K2Sr2Si2O7 in P-3; SevenNet-0 (machine-learned potential); elastic constant C11: 13.79 GPa; elastic constant C12: 61.79 GPa; elastic constant C13: -2.90 GPa; elastic constant C33: 56.69 GPa; elastic constant C44: -23.72 GPa
Sc4AlN5 in C2/m, (010) in-plane biaxial strain of +2%; PET-OMat-S (machine-learned potential); volume: 11.3 Å³/atom
InCuS in Pma2; optB88-vdW (remark: doubtful: it includes the strain energy of another functional's geometry); formation energy: -0.21 eV/atom
Fe3Co4Ni5 in Pmmm; optB86b-vdW; density of states within about 0.4 eV of the Fermi level: 0.916 states/eV per atom; spin polarisation near the Fermi level: -52.47 %; largest spin moment on one atom: 2.728 μB
LiIr2Sn in Fm-3m; DFT (PBEsol); formation energy: -0.25 eV/atom
In2GaAlO6 in R3, +3% uniaxial strain parallel to [0001]; DFT (PBE); lattice constant a: 5.237 Å; lattice constant c: 14.21 Å; density: 6.233 g/cm³; mean distance to the nearest neighbour: 1.979 Å; shortest distance from O to its first shell of neighbours: 1.908 Å; longest distance from O to its first shell of neighbours: 2.288 Å
HgGeSe2 in Pmn2_1, (001) in-plane biaxial strain of +2.4%; DFT (PBEsol) (remark: doubtful); energy relative to the unstrained cell: 4.768 meV/atom
Heusler TiRu2Al; SevenNet-l3i5 (machine-learned potential); longitudinal speed of sound in a polycrystal: 5.493 km/s; transverse speed of sound in a polycrystal: 2.433 km/s; elastic Debye temperature: 337.9 K
Ti3C2Ge in P6_3/mmc, (0001) in-plane biaxial strain of +1.5%; DFT (PBEsol); lattice constant a: 3.109 Å; lattice constant c: 17.57 Å; density: 5.423 g/cm³; mean distance to the nearest neighbour: 2.214 Å; shortest distance from C to its first shell of neighbours: 2.088 Å; longest distance from C to its first shell of neighbours: 2.194 Å; vs experimental value: unstrained Ti3C2Ge (P63/mmc): a = 3.09, c = 17.76 Å, density = 5.55 g/cm³
SC16 GaAs in Pa-3; DFT (PBE); bulk modulus: 59 GPa; vs experimental value: GaAs (cubic, F-43m): bulk modulus = 75 GPa
MoRuN2 in P3m1, P = 10 GPa; DFT (r2SCAN); change in volume: -3.318 %
Cr2SbTe in P-6m2, (0001) in-plane biaxial strain of +2.4%; r2SCAN+rVV10; net magnetic moment: 1.76 μB/atom